Computed values

According to DFT (r2SCAN), an O atom (bonded to 3 In; 2.71 Å from the defect) at an O vacancy holding one H (charge +1; as H on metal; the missing O was bonded to 3 In; nearest metals In at 2.1 Å, In at 2.3 Å, In at 2.5 Å, Zn at 3.4 Å and In at 3.5 Å) in non-crystalline In–Ga–Zn oxide with [In]:[Ga]:[Zn] = 5:1:6 (remark: not checked against measurements; a learned potential made the glass; without the cell's charged background, about 0.2 eV higher per unit of positive charge; with the core hole its sign may differ) has an initial-state O 1s binding-energy shift (relative to its element's mean in the defect-free film) of -0.44 eV and an initial-state O 1s binding-energy shift (relative to the same atom without the defect) of 0.20 eV.

According to DFT (r2SCAN), an O atom (bonded to 2 In and 2 Ga; to 2 In and 1 Ga without the defect; 2.86 Å from the defect) at an O vacancy holding one H (charge -1; as H on metal; the missing O was bonded to 2 In, 1 Ga and 1 Zn; nearest metals Zn at 1.8 Å, Ga at 2.0 Å, In at 2.2 Å, In at 2.6 Å and In at 3.3 Å) in non-crystalline In–Ga–Zn oxide with [In]:[Ga]:[Zn] = 3:2:1 (remark: not checked against measurements; a learned potential made the glass; it may ionize in a larger cell; metals trap two of the electrons, and in HSE06 such forms are almost never as stable as charge +1; includes a lasting rearrangement of the glass; without the cell's charged background, about 0.2 eV higher per unit of positive charge; with the core hole its sign may differ) has an initial-state O 1s binding-energy shift (relative to its element's mean in the defect-free film) of -0.05 eV and an initial-state O 1s binding-energy shift (relative to the same atom without the defect) of 0.03 eV.

At the DFT (r2SCAN) level, an O atom (neighbours Ga at 1.90 Å (which has 5 O), Ga at 1.98 Å (4 O), In at 2.11 Å (5 O), Zn at 2.20 Å (5 O); 2.47 Å from the defect) at an O vacancy (charge 0; the missing O was bonded to 2 In and 2 Ga; nearest metals Ga at 1.6 Å, In at 1.8 Å, In at 2.5 Å, Ga at 2.8 Å and Zn at 2.9 Å) in amorphous In-Ga-Zn oxide (In:Ga:Zn = 2:3:1) (remark: not checked against measurements; a learned potential made the glass; with the core hole its sign may differ) shows an initial-state O 1s binding-energy shift (relative to its element's mean in the defect-free film) of 0.60 eV and an initial-state O 1s binding-energy shift (relative to the same atom without the defect) of 0.64 eV.

At the DFT (r2SCAN) level, an O atom (bonded to 3 Ga; 3.59 Å from the defect) at an O vacancy holding two H (charge +2; as one H on metal and a hydroxyl; the missing O was bonded to 3 Ga; nearest metals Ga at 1.9 Å, Ga at 2.0 Å, Ga at 2.1 Å, Zn at 3.0 Å and Ga at 3.1 Å) in amorphous Ga-Zn-O with Ga:Zn = 5:1 (remark: not checked against measurements; a learned potential made the glass; without the cell's charged background, about 0.2 eV higher per unit of positive charge; with the core hole its sign may differ) shows an initial-state O 1s binding-energy shift (relative to its element's mean in the defect-free film) of 0.19 eV and an initial-state O 1s binding-energy shift (relative to the same atom without the defect) of -0.01 eV.

According to DFT (r2SCAN), an O atom (bonded to 3 In and 1 Zn; 3.72 Å from the defect) at an O vacancy holding one H (charge +1; as H on metal; the missing O was bonded to 2 In and 1 Zn; nearest metals Zn at 1.9 Å, In at 2.2 Å, In at 2.5 Å, Zn at 3.2 Å and In at 3.2 Å) in amorphous In-Zn-O with In:Zn = 5:1 (remark: not checked against measurements; a learned potential made the glass; without the cell's charged background, about 0.2 eV higher per unit of positive charge; with the core hole its sign may differ) has an initial-state O 1s binding-energy shift (relative to its element's mean in the defect-free film) of -0.11 eV and an initial-state O 1s binding-energy shift (relative to the same atom without the defect) of 0.05 eV.

According to DFT (r2SCAN), an O atom (bonded to 2 Ga and 1 Zn; 2.71 Å from the defect) at an O vacancy (charge 0; the missing O was bonded to 3 Ga; nearest metals Ga at 1.3 Å, Ga at 1.8 Å, Ga at 2.9 Å, Zn at 3.4 Å and Ga at 3.5 Å) in amorphous Ga-Zn oxide (Ga:Zn = 2:1) (remark: not checked against measurements; a learned potential made the glass; includes a lasting rearrangement of the glass; with the core hole its sign may differ) has an initial-state O 1s binding-energy shift (relative to its element's mean in the defect-free film) of -0.56 eV and an initial-state O 1s binding-energy shift (relative to the same atom without the defect) of -0.04 eV.

According to DFT (r2SCAN), an O atom (bonded to 1 In and 3 Zn; 3.10 Å from the defect) at interstitial H (charge +1; as a hydroxyl; nearest metals Zn at 2.4 Å, Zn at 2.4 Å, Zn at 2.5 Å, Zn at 2.8 Å and Zn at 2.8 Å) in amorphous In-Zn-O with In:Zn = 1:5 (remark: not checked against measurements; a learned potential made the glass; without the cell's charged background, about 0.2 eV higher per unit of positive charge; with the core hole its sign may differ) has an initial-state O 1s binding-energy shift (relative to its element's mean in the defect-free film) of -0.14 eV and an initial-state O 1s binding-energy shift (relative to the same atom without the defect) of -0.03 eV.

According to DFT (r2SCAN), an O atom (bonded to 2 Ga and 1 Zn; 3.87 Å from the defect) at an O vacancy with one H 4.2 Å away (charge -1; as H on metal; the missing O was bonded to 2 In and 1 Zn; the metals nearest to the vacant site are In at 1.6 Å, In at 1.8 Å, Zn at 2.2 Å, Zn at 2.6 Å and In at 3.4 Å) in low-density amorphous structure of InGaZnO₄ at 5.24 grams per cubic centimetre (remark: not checked against measurements; a learned potential made the glass; metals trap two of the electrons, and in HSE06 such forms are almost never as stable as charge +1; without the cell's charged background, about 0.2 eV higher per unit of positive charge; with the core hole its sign may differ) has an initial-state O 1s binding-energy shift (relative to its element's mean in the defect-free film) of -0.48 eV and an initial-state O 1s binding-energy shift (relative to the same atom without the defect) of 0.13 eV.

At the DFT (r2SCAN) level, an O atom (bonded to 2 In, 1 Ga and 1 Zn; 3.97 Å from the defect) at an O vacancy holding two H (charge +2; as one H on metal and a hydroxyl; the missing O was bonded to 2 In, 1 Ga and 1 Zn; nearest metals In at 2.2 Å, Zn at 2.2 Å, In at 2.3 Å, Ga at 2.3 Å and In at 3.4 Å) in amorphous In-Ga-Zn oxide (In:Ga:Zn = 5:1:3) (remark: not checked against measurements; a learned potential made the glass; without the cell's charged background, about 0.2 eV higher per unit of positive charge; with the core hole its sign may differ) shows an initial-state O 1s binding-energy shift (relative to its element's mean in the defect-free film) of 0.27 eV and an initial-state O 1s binding-energy shift (relative to the same atom without the defect) of 0.23 eV.

According to DFT (r2SCAN), an O atom (bonded to 3 In and 1 Ga; 2.60 Å from the defect) at an O vacancy holding two H (charge 0; as two H on metals; the missing O was bonded to 1 In, 2 Ga and 1 Zn; nearest metals Ga at 1.7 Å, Zn at 1.8 Å, In at 2.2 Å, Ga at 3.1 Å and In at 3.7 Å) in non-crystalline In–Ga–Zn oxide with [In]:[Ga]:[Zn] = 2:1:1 (remark: not checked against measurements; a learned potential made the glass; with the core hole its sign may differ) has an initial-state O 1s binding-energy shift (relative to its element's mean in the defect-free film) of 0.94 eV and an initial-state O 1s binding-energy shift (relative to the same atom without the defect) of -0.14 eV.

According to DFT (r2SCAN), an O atom (bonded to 2 Ga; 2.00 Å from the defect) at interstitial H (charge -1; as a hydroxyl; nearest metals Ga at 2.4 Å, Ga at 2.6 Å, Ga at 3.0 Å, Ga at 3.4 Å and Ga at 3.4 Å) in amorphous Ga₂O₃ (a-Ga₂O₃) (remark: not checked against measurements; a learned potential made the glass; metals trap two of the electrons; includes a lasting rearrangement of the glass; without the cell's charged background, about 0.2 eV higher per unit of positive charge; with the core hole its sign may differ) has an initial-state O 1s binding-energy shift (relative to its element's mean in the defect-free film) of -0.65 eV and an initial-state O 1s binding-energy shift (relative to the same atom without the defect) of 0.10 eV.

At the DFT (r2SCAN) level, an O atom (of a hydroxyl; neighbours Zn at 2.10 Å (which has 4 O), In at 2.15 Å (5 O), In at 2.23 Å (5 O); H at 1.016 and 2.27 Å; 1.02 Å from the defect) at two interstitial H from a split H2 (charge 0; as one H on metal and a hydroxyl; the metals nearest to either H are Zn at 1.8 Å, In at 2.0 Å, Zn at 2.5 Å, In at 2.6 Å and In at 2.6 Å) in amorphous In-Zn oxide (In:Zn = 2:1) (remark: not checked against measurements; a learned potential made the glass; with the core hole its sign may differ) shows an initial-state O 1s binding-energy shift (relative to its element's mean in the defect-free film) of 1.57 eV and an initial-state O 1s binding-energy shift (relative to the same atom without the defect) of 1.46 eV.

At the DFT (r2SCAN) level, an O atom (bonded to 1 In and 2 Ga; to 1 In, 2 Ga and 1 Zn without the defect; 3.69 Å from the defect) at interstitial H (charge +1; as a hydroxyl; nearest metals Zn at 2.3 Å, Zn at 2.4 Å, Zn at 2.5 Å, Zn at 2.6 Å and In at 2.8 Å) in non-crystalline In–Ga–Zn oxide with [In]:[Ga]:[Zn] = 1:3:6 (remark: not checked against measurements; a learned potential made the glass; includes a lasting rearrangement of the glass; without the cell's charged background, about 0.2 eV higher per unit of positive charge; with the core hole its sign may differ) shows an initial-state O 1s binding-energy shift (relative to its element's mean in the defect-free film) of -0.38 eV and an initial-state O 1s binding-energy shift (relative to the same atom without the defect) of -0.37 eV.

At the DFT (r2SCAN) level, an O atom (bonded to 3 Ga; to 1 In and 2 Ga without the defect; 1.62 Å from the defect) at interstitial H (charge -1; as a hydroxyl; nearest metals Ga at 2.6 Å, In at 2.7 Å, Ga at 2.8 Å, Ga at 2.9 Å and Ga at 3.2 Å) in amorphous In-Ga oxide (In:Ga = 1:5) (remark: not checked against measurements; a learned potential made the glass; metals trap two of the electrons, and in HSE06 such forms are almost never as stable as charge +1; includes a lasting rearrangement of the glass; without the cell's charged background, about 0.2 eV higher per unit of positive charge; with the core hole its sign may differ) shows an initial-state O 1s binding-energy shift (relative to its element's mean in the defect-free film) of 0.01 eV and an initial-state O 1s binding-energy shift (relative to the same atom without the defect) of -0.01 eV.

According to DFT (r2SCAN), an O atom (bonded to 2 In and 2 Zn; 3.04 Å from the defect) at interstitial H (charge +1; as a hydroxyl; nearest metals Zn at 2.4 Å, Zn at 2.5 Å, Zn at 2.6 Å, In at 2.7 Å and Zn at 3.0 Å) in amorphous In-Zn oxide (In:Zn = 1:2) (remark: not checked against measurements; a learned potential made the glass; without the cell's charged background, about 0.2 eV higher per unit of positive charge; with the core hole its sign may differ) has an initial-state O 1s binding-energy shift (relative to its element's mean in the defect-free film) of 0.12 eV and an initial-state O 1s binding-energy shift (relative to the same atom without the defect) of 0.02 eV.

At the DFT (r2SCAN) level, an O atom (bonded to 4 Zn; 3.64 Å from the defect) at interstitial H (charge +1; as a hydroxyl; nearest metals Zn at 2.3 Å, Zn at 2.5 Å, Zn at 2.5 Å, Zn at 2.6 Å and Zn at 2.7 Å) in amorphous Ga-Zn-O with Ga:Zn = 1:5 (remark: not checked against measurements; a learned potential made the glass; without the cell's charged background, about 0.2 eV higher per unit of positive charge; with the core hole its sign may differ) shows an initial-state O 1s binding-energy shift (relative to its element's mean in the defect-free film) of 0.05 eV and an initial-state O 1s binding-energy shift (relative to the same atom without the defect) of 0.12 eV.

According to DFT (r2SCAN), an O atom (bonded to 3 In and 1 Zn; 3.42 Å from the defect) at an O vacancy (charge +2; the missing O was bonded to 2 In and 1 Ga; nearest metals Ga at 2.0 Å, In at 2.2 Å, In at 2.5 Å, Ga at 3.3 Å and Zn at 3.6 Å) in non-crystalline In–Ga–Zn oxide with [In]:[Ga]:[Zn] = 2:1:2 (remark: not checked against measurements; a learned potential made the glass; includes a lasting rearrangement of the glass; without the cell's charged background, about 0.2 eV higher per unit of positive charge; with the core hole its sign may differ) has an initial-state O 1s binding-energy shift (relative to its element's mean in the defect-free film) of 0.43 eV and an initial-state O 1s binding-energy shift (relative to the same atom without the defect) of 0.30 eV.

According to DFT (r2SCAN), an O atom (bonded to 3 In; 3.54 Å from the defect) at an O vacancy (charge +2; the missing O was bonded to 1 In and 2 Ga; nearest metals Ga at 1.8 Å, In at 2.1 Å, Ga at 2.6 Å, Ga at 3.2 Å and In at 3.3 Å) in amorphous In-Ga-O with In:Ga = 1:2 (remark: not checked against measurements; a learned potential made the glass; includes a lasting rearrangement of the glass; without the cell's charged background, about 0.2 eV higher per unit of positive charge; with the core hole its sign may differ) has an initial-state O 1s binding-energy shift (relative to its element's mean in the defect-free film) of -0.45 eV and an initial-state O 1s binding-energy shift (relative to the same atom without the defect) of 0.07 eV.

According to DFT (r2SCAN), an O atom (bonded to 1 Ga and 2 Zn; 3.33 Å from the defect) at an O vacancy holding two H (charge 0; as two H on metals; the missing O was bonded to 2 Ga and 1 Zn; nearest metals Ga at 1.8 Å, Ga at 1.9 Å, Zn at 2.4 Å, Zn at 2.6 Å and Ga at 3.4 Å) in amorphous Ga-Zn oxide (Ga:Zn = 1:1) (remark: not checked against measurements; a learned potential made the glass; includes a lasting rearrangement of the glass; with the core hole its sign may differ) has an initial-state O 1s binding-energy shift (relative to its element's mean in the defect-free film) of 0.10 eV and an initial-state O 1s binding-energy shift (relative to the same atom without the defect) of 0.11 eV.

At the DFT (r2SCAN) level, an O atom (bonded to 1 In, 1 Ga and 1 Zn; 3.51 Å from the defect) at an O vacancy (charge +2; the missing O was bonded to 2 Ga and 1 Zn; nearest metals Ga at 2.0 Å, Ga at 2.3 Å, Ga at 2.6 Å, Zn at 2.7 Å and In at 3.4 Å) in amorphous In-Ga-Zn oxide (In:Ga:Zn = 1:4:1) (remark: not checked against measurements; a learned potential made the glass; includes a lasting rearrangement of the glass; without the cell's charged background, about 0.2 eV higher per unit of positive charge; with the core hole its sign may differ) shows an initial-state O 1s binding-energy shift (relative to its element's mean in the defect-free film) of -0.30 eV and an initial-state O 1s binding-energy shift (relative to the same atom without the defect) of 0.12 eV.

At the DFT (r2SCAN) level, an O atom (neighbours Ga at 1.84 Å (which has 4 O), Zn at 1.87 Å (4 O), In at 2.19 Å (6 O); 2.65 Å from the defect) at an O vacancy (charge +2; the missing O was bonded to 2 In and 1 Zn; nearest metals In at 2.3 Å, In at 2.5 Å, Zn at 2.8 Å, Ga at 2.9 Å and Ga at 3.0 Å) in non-crystalline In–Ga–Zn oxide with [In]:[Ga]:[Zn] = 2:1:3 (remark: not checked against measurements; a learned potential made the glass; without the cell's charged background, about 0.2 eV higher per unit of positive charge; with the core hole its sign may differ) shows an initial-state O 1s binding-energy shift (relative to its element's mean in the defect-free film) of 0.20 eV and an initial-state O 1s binding-energy shift (relative to the same atom without the defect) of -0.64 eV.

According to DFT (r2SCAN), an O atom (bonded to 1 Ga and 2 Zn; 3.28 Å from the defect) at an O vacancy holding one H (charge +1; as H on metal; the missing O was bonded to 1 In and 2 Ga; nearest metals Ga at 1.7 Å, In at 2.7 Å, Ga at 2.9 Å, Ga at 3.0 Å and Zn at 3.1 Å) in non-crystalline In–Ga–Zn oxide with [In]:[Ga]:[Zn] = 1:2:1 (remark: not checked against measurements; a learned potential made the glass; without the cell's charged background, about 0.2 eV higher per unit of positive charge; with the core hole its sign may differ) has an initial-state O 1s binding-energy shift (relative to its element's mean in the defect-free film) of -0.17 eV and an initial-state O 1s binding-energy shift (relative to the same atom without the defect) of 0.28 eV.

According to DFT (r2SCAN), an O atom (of a hydroxyl; neighbours Zn at 1.94 Å (which has 4 O), In at 2.07 Å (6 O); H at 1.001 Å; 1.0 Å from the defect) at interstitial H (charge +1; as a hydroxyl; nearest metals Zn at 2.4 Å, Zn at 2.5 Å, In at 2.6 Å, In at 2.9 Å and Zn at 2.9 Å) in amorphous In-Zn-O with In:Zn = 1:3 (remark: not checked against measurements; a learned potential made the glass; includes a lasting rearrangement of the glass; without the cell's charged background, about 0.2 eV higher per unit of positive charge; with the core hole its sign may differ) has an initial-state O 1s binding-energy shift (relative to its element's mean in the defect-free film) of 0.10 eV and an initial-state O 1s binding-energy shift (relative to the same atom without the defect) of 0.43 eV.

At the DFT (r2SCAN) level, an O atom (neighbours Ga at 1.85 Å (which has 4 O), In at 2.16 Å (5 O), In at 2.24 Å (3 O); 3.08 Å from the defect) at an O vacancy (charge 0; the missing O was bonded to 3 In; nearest metals In at 1.6 Å, In at 2.2 Å, In at 2.6 Å, In at 2.8 Å and Ga at 3.0 Å) in amorphous In-Ga-O with In:Ga = 3:1 (remark: not checked against measurements; a learned potential made the glass; with the core hole its sign may differ) shows an initial-state O 1s binding-energy shift (relative to its element's mean in the defect-free film) of 0.31 eV and an initial-state O 1s binding-energy shift (relative to the same atom without the defect) of -0.29 eV.